{"compound": "ZrCoGa2", "space_group": "Cmcm", "method": "PBEsol", "density of states within about 0.2 eV of the Fermi level [states/eV per atom]": 0.510, "shear modulus (Hill average) [GPa]": 75.70, "Young's modulus (Hill average) [GPa]": 194.7, "Poisson's ratio (Hill average)": 0.286, "longitudinal speed of sound in a polycrystal [km/s]": 5.601, "transverse speed of sound in a polycrystal [km/s]": 3.066}
{"compound": "Zr4HfC4P", "space_group": "I4/mmm", "method": "PBEsol", "density of states within about 0.2 eV of the Fermi level [states/eV per atom]": 0.207}
{"compound": "TaAu2Se", "space_group": "R-3m", "method": "HISS", "density of states within about 0.2 eV of the Fermi level [states/eV per atom]": 0.346, "mean Fermi velocity [10⁵ m/s]": 4.988}
{"compound": "Bi2Sc2Rb2Te", "space_group": "I4/mmm", "method": "HSE06", "density of states within about 0.2 eV of the Fermi level [states/eV per atom]": 0.139}